Calculated properties

Task: estimate the mBEEF result for ordered HgS₀.₁₂₅Se₀.₈₇₅ (P3m1) (remark: doubtful: it includes the strain energy of another functional's geometry).
Answer: energy of formation -0.19 eV/atom

Task: estimate the rSCAN result for SrNb2O6 (P-31m).
Answer: energy of formation -3.13 eV/atom

Q: What does HSE06 give for V₂CrMn (P4/mmm)?
A: The energy of formation is 0.41 eV/atom.

Task: estimate the SevenNet-l3i5 (machine-learned potential) result for KRuO₃ (Pm3̄m).
Answer: energy of formation -1.13 eV/atom

Task: estimate the PBEsol result for In3NiAl3Ge2 (P-62m).
Answer: energy of formation -0.07 eV/atom

Task: estimate the LDA result for Al4NAs3 (Pmm2) (remark: doubtful: it includes the strain energy of another functional's geometry).
Answer: energy of formation -0.64 eV/atom

Q: What does vdW-DF2 give for NaAlSiS₄ (I4̄)?
A: The energy of formation is -1.19 eV/atom.

Task: estimate the WC result for stannite-type copper cadmium tin sulfide (remark: doubtful: it includes the strain energy of another functional's geometry).
Answer: energy of formation -0.44 eV/atom

Q: What does optB88-vdW give for HfGe (P6₃/mmc)?
A: The energy of formation is -0.51 eV/atom.

Task: estimate the HSE06 result for Cd₄Hg₂SeTe₅ (Cm).
Answer: energy of formation -0.49 eV/atom

Task: estimate the r2SCAN result for ZrTiV₂Pd₁₂ (I4/mmm) (remark: doubtful: it includes the strain energy of another functional's geometry).
Answer: energy of formation -0.51 eV/atom

Q: What does PBEsol give for Mn₇Fe (Fm3̄m)?
A: The energy of formation is 0.00 eV/atom.

Q: What does r²SCAN+SOC give for Ag₂AlH₅ (P4/mmm)?
A: The energy of formation is 0.45 eV/atom.

Q: What does TPSS give for MgCdZn2O4 (I-4m2) (remark: doubtful: it includes the strain energy of another functional's geometry)?
A: The energy of formation is -1.59 eV/atom.

Task: estimate the MS2 result for PbSe3 (P21/m) (remark: doubtful: it includes the strain energy of another functional's geometry).
Answer: energy of formation -0.14 eV/atom

Q: What does MACE-MPA-0 (machine-learned potential) give for HfV₂Te₄ (Cm)?
A: The energy of formation is -0.49 eV/atom.